Cl⁻ formation from gaseous HfCl₃(OH) by electron-induced ion-pair dissociation, leaving HfCl₂(OH)⁺; CCSD(T)//ωB97X-D3(BJ) (remark: not checked against measurements); thermochemical threshold energy at 0 K 9.09 eV
the gas-phase dissociative ionization e⁻ + (CH2SiH2)2 → C2H7Si2⁺ (SMILES [CH]1[SiH2]C[SiH2]1) (rearranged) + H + 2 e⁻, parent molecule: 1,3-disilacyclobutane; ωB97M-V//ωB97X-D3(BJ) (remark: not checked against measurements); thermochemical threshold energy at 0 K 10.63 eV